Computed values

Q: What does HSE give for Al on Hf's site next to N on O's site in HfZrO4 [Pc] (polar orthorhombic phase, Hf and Zr in alternate (001) planes, charge -1, spin 1/2, on the O site with 2 Hf and 1 Zr at a mean 2.11 Å, about C1 symmetry, nucleus: Hf with 6 O at 2.02 to 2.32 Å and 1 N at 2.23 Å, 2.23 Å from the atom with the most spin) (remark: this charge is never the stable one)?
A: The local spin population from Voronoi analysis is -0.006 electrons, the PAW-sphere s spin population of the atom is -0.001 electrons and the d-projected spin magnetization within the atom's PAW sphere is -0.008 electrons.

Q: What does rev-vdW-DF2//r2SCAN+rVV10 give for the reaction Zr(CH3CN)* + CH3CN(g) → Zr(CH3CN)2* at a top Zr atom (originally bonded to 6 F) on β-ZrF4 (100) surface (1.54 nm² supercell) (remark: not checked against measurements)?
A: The reaction energy of the ligand's uptake is -0.83 eV.